The (001) surface of HfGe (Cmcm) (9.6 Å film) was studied in DFT (PBEsol), where its γ_surf equals 1.6 J/m².

A Ge atom occupying a Sb lattice site (4-fold site) in Sr2Ag4BiSb3 (P-4m2, #115) (1/12 substitution) was studied in r²SCAN+SOC (remark: doubtful: it includes the strain energy of another functional's geometry), where its energy of substitution equals 0.3 eV.

Mo2PtC (P-3m1, #164) was studied in r2SCAN meta-GGA, where its ΔE_f equals -0.2 eV/atom.

the (100) OsSbTe surface (P21/c, #14) (t_film = 12.1 Å) was studied in PET-OMat-S (machine-learned potential), where its γ_surf equals 1.0 J/m².

the (101) La5In3 surface (I4/mcm, #140) (t_film = 13.8 Å) was studied in r²SCAN+SOC, where its DOS near E_F (about ±0.2 eV) equals 1.013 states/eV per atom.

Within SOGGA11, Ca2Bi2O7 (Imma, #74) is found to have a calculated band gap E_g of 1.0 eV.

A (010) film of Sc5HfZn6 (about 14 Å thick ({110} on the underlying cubic axes), with Lu for the outermost Sc) was studied in r2SCAN meta-GGA, where its DOS near E_F (about ±0.2 eV) equals 0.933 states/eV per atom.

hexagonal SrNiO3 (P63/mmc) was studied in r²SCAN+rVV10, where its atomic volume equals 12 A^3/atom.

Within PBEsol+DMFT, Cs2Ag2CrTe4 (C2/m, #12) is found to have a highest long-lived on-site d-electron moment in the paramagnetic (PM) phase of 3.564 μB and a maximum equal-time d-shell moment of 3.750 μB.

Within DFT (PBEsol), CuCoSi (P-62m, #189) is found to have a DOS near E_F (about ±0.4 eV) of 0.429 states/eV per atom.

Within MS2, ordered CaSnSe0.5S1.5 (I4/mmm, #139) is found to have a calculated band gap E_g of 0.0 eV.

Within DFT (PBEsol), a neutral O vacancy in BaRhBiO6 (P312, #149) (27 atoms per supercell) is found to have a total spin moment m_s of the cell of 4 μB and a maximum local spin moment of 0.703 μB.

A neutral Hg interstitial in Hg2Zn5Se2Te5 (P1, #1) (28-atom simulation cell, with respect to the elemental phases) was studied in HSE06 hybrid DFT (remark: doubtful: it includes the strain energy of another functional's geometry), where its formation enthalpy equals 2.1 eV.

Co5Ni2Ga (Amm2, #38) was studied in r²SCAN+rVV10, where its DOS near E_F (about ±0.4 eV) equals 0.789 states/eV per atom, its spin polarization near E_F equals -60.48 % and its maximum local spin moment equals 1.981 μB.

the (100) Co3Pt4Ni surface (I4/mmm, #139) (t_film = 9.4 Å) was studied in r2SCAN meta-GGA, where its magnetic moment per atom equals 1.1 μB per atom.

Within HSE06 hybrid DFT, Ta4WRu (P4/mmm) is found to have a calculated band gap E_g of 0.0 eV.

The (010) surface of BaAuSbTe3 (P21/m) (8.9 Å film) was studied in r2SCAN meta-GGA, where its γ_surf equals 0.2 J/m².

The (110) surface of Sn3AsTe2 (I4/mmm) (9.1 Å film) was studied in HSE06 hybrid DFT, where its work function φ equals 4.7 eV.

Y5Ge2O12 (C2/m, #12) was studied in DFT (PBEsol), where its unit-cell parameter a equals 12.19 Å, its b-axis lattice constant equals 5.710 Å and its lattice constant c equals 7.167 Å.

the (010) Hf6In5Sb surface (Cmmm, #65) (t_film = 6.6 Å) was studied in r2SCAN meta-GGA, where its DOS near E_F (about ±0.2 eV) equals 0.828 states/eV per atom.

Y6BiAs2S3 (P-1, #2) was studied in r2SCAN meta-GGA, where its DOS near E_F (about ±0.4 eV) equals 0.329 states/eV per atom.

Within DFT (PBEsol), a (100) film of Rb2NbO3F (about 10 Å thick, with K for the outermost Rb) is found to have an ionisation energy of 4.1 eV.

B substituting for C (next to 6 Ti) in Ti2Mo2C3 (R-3m) (1 in 12) was studied in r2SCAN meta-GGA, where its DOS near E_F (about ±0.4 eV) equals 0.312 states/eV per atom.

Within HSE06 hybrid DFT, the (110) Pd5Ag4Zn surface (P4/mmm, #123) (t_film = 4.0 Å) (remark: doubtful: it includes the strain energy of another functional's geometry) is found to have a γ_surf of 1.1 J/m².